First-principles data

| crystal | system | theory | remark | result |
|---|---|---|---|---|
| vertical stack of monolayer SnSe2 (top) and polar monolayer CuInP2Se6 (bottom) | √3×√3 on 1×1 cells, rotated by 30°, the polar layer strained to fit, as the polar layer's dipole switches from away from SnSe2 to toward it | rev-vdW-DF2 with spin-orbit coupling | not checked against measurements | change in valence band offset (SnSe2 VBM minus polar-layer VBM) -0.265 eV; variation of the conduction band offset (CBO), taken as SnSe2 minus the polar layer -0.212 eV; change in the interlayer electrostatic potential offset (mean over SnSe2 atoms minus mean over polar-layer atoms) 0.240 V |
| ML WSe2/ML In2S3 vdW heterostructure (In2S3 in the polar α-In2Se3 phase) | 2×2 on √3×√3 cells, rotated by 30°, the polar layer strained to fit, as the polar layer's dipole switches from away from WSe2 to toward it | HSE06 on r2SCAN+rVV10 geometries | not checked against measurements | change in valence band offset (WSe2 VBM minus polar-layer VBM) -1.589 eV; variation of the conduction band offset (CBO), taken as WSe2 minus the polar layer -1.590 eV; change in the interlayer electrostatic potential offset (mean over WSe2 atoms minus mean over polar-layer atoms) 1.566 V |
| monolayer H-MoTe2 on a polar monolayer of CuInP2S6 | √3×√3 on 1×1 cells, rotated by 30°, the polar layer strained to fit, as the polar layer's dipole switches from away from H-MoTe2 to toward it | rev-vdW-DF2 with spin-orbit coupling | not checked against measurements | change in the valence band offset (H-MoTe2's edge minus the polar layer's) -0.385 eV; change in the conduction band offset (H-MoTe2's edge minus the polar layer's) -0.542 eV; change in the mean electrostatic potential at H-MoTe2's atoms relative to the polar layer's 0.485 V |
| monolayer HfSe2 on a polar monolayer of CuInP2Se6 | √3×√3 on 1×1 cells, rotated by 30°, the polar layer strained to fit, as the polar layer's dipole switches from away from HfSe2 to toward it | rev-vdW-DF2 with spin-orbit coupling | not checked against measurements | change in valence band offset (HfSe2 VBM minus polar-layer VBM) -0.248 eV; variation of the conduction band offset (CBO), taken as HfSe2 minus the polar layer -0.294 eV; change in the interlayer electrostatic potential offset (mean over HfSe2 atoms minus mean over polar-layer atoms) 0.264 V |
| vertical stack of monolayer MoS2 (top) and polar monolayer CuInP2Se6 (bottom) | 2×2 on 1×1 cells, the polar layer strained to fit, as the polar layer's dipole switches from away from MoS2 to toward it | rev-vdW-DF2 with spin-orbit coupling | not checked against measurements | change in valence band offset (MoS2 VBM minus polar-layer VBM) -0.292 eV; variation of the conduction band offset (CBO), taken as MoS2 minus the polar layer -0.325 eV; change in the interlayer electrostatic potential offset (mean over MoS2 atoms minus mean over polar-layer atoms) 0.310 V |